Calculations on Ag$_2$Ba$_2$F$_2$STe [P4mm] with r²SCAN (remark: without LO-TO splitting) yield a top zone-centre optical mode of 272 cm⁻¹. Calculations on ordered Ba$_{0.5}$Sr$_{0.5}$Hf$_{0.5}$Zr$_{0.5}$O$_3$ [F$\bar{4}$3m] with r²SCAN (remark: has imaginary modes; without LO-TO splitting) yield a top zone-centre optical mode of 836 cm⁻¹. With r²SCAN+U, we obtain for grattarolaite (Fe$_3$O$_7$P) (remark: without LO-TO splitting) a top zone-centre optical mode of 1081 cm⁻¹. Calculations on BaBr$_2$H$_6$N$_2$ [R$\bar{3}$m] with r²SCAN+rVV10 (remark: without LO-TO splitting) yield a top zone-centre optical mode of 3486 cm⁻¹. With r²SCAN, we obtain for Pd$_3$Rb$_2$S$_4$ [Fddd] (remark: without LO-TO splitting) a top zone-centre optical mode of 356 cm⁻¹. Calculations on 1H-AlCaSi [P$\bar{6}$m2] with r²SCAN (remark: without LO-TO splitting) yield a top zone-centre optical mode of 457 cm⁻¹. With r²SCAN+rVV10, we obtain for Ba$_3$ClGaS$_4$ [Pnma] (remark: without LO-TO splitting) a top zone-centre optical mode of 395 cm⁻¹. Calculations on NiO$_6$SbSn [C2/c] with r²SCAN+U (remark: without LO-TO splitting) yield a top zone-centre optical mode of 693 cm⁻¹. Calculations on Rb3Mn2Br7 [I4/mmm] with r²SCAN+U+rVV10 (remark: without LO-TO splitting) yield a top zone-centre optical mode of 191 cm⁻¹. With r²SCAN+rVV10, we obtain for AuLaSeSrTe$_2$ [Cmcm] (remark: without LO-TO splitting) a top zone-centre optical mode of 155 cm⁻¹. Calculations on ErB2C2 [P4/mbm] with r²SCAN (remark: without LO-TO splitting) yield a top zone-centre optical mode of 1355 cm⁻¹. With r²SCAN, we obtain for MgTiF6 [Fm-3m] (remark: has imaginary modes; without LO-TO splitting) a top zone-centre optical mode of 681 cm⁻¹. With r²SCAN, we obtain for pyrite-type O$_2$Pt (remark: has imaginary modes; without LO-TO splitting) a top zone-centre optical mode of 703 cm⁻¹. Experimentally, O2Pt (α, P-3m1) has a highest zone-centre phonon of 560 cm⁻¹ (Eg, highest of Raman-active modes only, Raman scattering). Calculations on F$_6$Rb$_2$U [Cmcm] with r²SCAN+U (remark: has imaginary modes; without LO-TO splitting) yield a top zone-centre optical mode of 501 cm⁻¹. Calculations on RuSi [C2/m] with r²SCAN (remark: without LO-TO splitting) yield a top zone-centre optical mode of 373 cm⁻¹. With r²SCAN, we obtain for BaP$_{10}$ [Cmc2$_1$] (remark: without LO-TO splitting) a top zone-centre optical mode of 484 cm⁻¹.